Simulation summary

compound  space group  case  functional  remark  result
CS14  R-3m  at 1 GPa  TM  -  directional harmonic mean hole mass ⟨1/mh*⟩⁻¹ 2.665 m_e
Si2C3  C2/m, No. 12  -  DFT (PBEsol)  -  directional harmonic mean hole mass ⟨1/mh*⟩⁻¹ 0.412 m_e
C16H11IO  P1, No. 1  -  DFT-LDA  -  directional harmonic mean hole mass ⟨1/mh*⟩⁻¹ 2.292 m_e
AlScLi2O4  R-3m, No. 166  -  DFT (PBEsol)  -  directional harmonic mean hole mass ⟨1/mh*⟩⁻¹ 1.051 m_e
AlGaSe2  P-6m2, No. 187  -  r²SCAN+D3(BJ)  -  directional harmonic mean hole mass ⟨1/mh*⟩⁻¹ 0.401 m_e; Hill shear modulus 19.56 GPa; polycrystalline Young's modulus (Hill) 48.55 GPa; elastic constant C11 103.4 GPa; elastic constant C12 27.63 GPa
RuC4O4  Ibam  -  rev-vdW-DF2  -  directional harmonic mean hole mass ⟨1/mh*⟩⁻¹ 2.116 m_e
SrTa2P2O11  Cm  -  DFT (PBEsol)  doubtful  directional harmonic mean hole mass ⟨1/mh*⟩⁻¹ 1.714 m_e
PbHf2In4O12  P1, No. 1  -  DFT (PBEsol)  doubtful  directional harmonic mean hole mass ⟨1/mh*⟩⁻¹ 2.267 m_e